Computed values

At the hybrid DFT (HSE06) level, a film of F-43m CuBr (110) on F-43m AlP (110) (remark: not checked against measurements) shows a VBO (CuBr − AlP) of 0.14 eV and a CBO (CuBr − AlP) of 0.06 eV.

At the r2SCAN+rVV10 with dielectric-dependent hybrid r2SCAN band edges level, a film of I-42d CuAlSe2 (110) on F-43m AlP (110) shows a VBO (CuAlSe2 − AlP) of 0.40 eV.

According to r2SCAN+rVV10 with HSE06 band edges, P-3m1 SrZn2P2(0001) on Fd-3m C(110) has a VBO (SrZn2P2 − C) of 0.11 eV and a CBO (SrZn2P2 − C) of -3.75 eV.

At the r2SCAN+rVV10 with HSE06 band edges level, R-3m KNdS2(0001) on I4/mmm Ca2ZnN2(001) (remark: 4f levels left out) shows a VBO (KNdS2 − Ca2ZnN2) of -0.90 eV and a CBO (KNdS2 − Ca2ZnN2) of 0.58 eV.

At the r2SCAN+rVV10 with HSE06 band edges level, F-43m GaN(110) on F-43m SiC(110) shows a VBO (GaN − SiC) of -0.87 eV. In the lab, the interface of SiC with GaN shows a valence band offset of 1.02 eV (in size, on 6H-SiC, type-II).

According to r2SCAN+rVV10, a film of I-42d CuInSe2 (103) on I-42d AgInS2 (103), fit 3 (remark: not checked against measurements) has a VBO (CuInSe2 − AgInS2) of 0.66 eV and a CBO (CuInSe2 − AgInS2) of -0.11 eV.

At the r2SCAN+rVV10 with HSE06 band edges level, a film of Fd-3m Ca2Ta2O7 (100) on P42/nmc ZrO2 (001) shows a VBO (Ca2Ta2O7 − ZrO2) of 3.01 eV and a CBO (Ca2Ta2O7 − ZrO2) of 1.03 eV.

At the r2SCAN+rVV10 with HSE06 band edges level, Cc Cu2SiS3(010) on Fd-3m Si(100) shows a VBO (Cu2SiS3 − Si) of -0.26 eV and a CBO (Cu2SiS3 − Si) of 1.13 eV.

According to r2SCAN+rVV10 with HSE06 band edges, a film of P-3m1 Ge2Sb2Te5 (0001) on P-3m1 La2O2Se (0001) has a VBO (Ge2Sb2Te5 − La2O2Se) of 0.49 eV and a CBO (Ge2Sb2Te5 − La2O2Se) of -2.44 eV.

According to r2SCAN+rVV10 with HSE06 band edges, R-3c GaF3(01-12) on Pnma YCrO3(110) has a VBO (GaF3 − YCrO3) of -4.45 eV and a CBO (GaF3 − YCrO3) of -1.12 eV.

According to r2SCAN+rVV10 with HSE06 band edges, a film of Fd-3m C (110) on Pbcn Rh2S3 (010) has a VBO (C − Rh2S3) of -1.15 eV and a CBO (C − Rh2S3) of 3.01 eV.

According to r2SCAN+rVV10 with HSE06 band edges, a film of Pbca PdSe2 (001) on F-43m SiGe (110) has a VBO (PdSe2 − SiGe) of 0.36 eV.